DFT results

Calculations on CuAlTeSe in Pmm2, no. 25 with HSE yield a formation energy of -0.6 eV per atom. With r²SCAN, we obtain for the magnesium zirconium sulfide Mg2Zr2S5 in P-3m1, no. 164 a formation energy of -1.7 eV per atom. Calculations on Hg3Po2Cl2 in I213, no. 199 with r2SCAN+rVV10 yield a formation energy of -0.5 eV per atom. Calculations on beryllium chromite in Pnma, no. 62 with r2SCAN+U yield a formation energy of -2.6 eV per atom.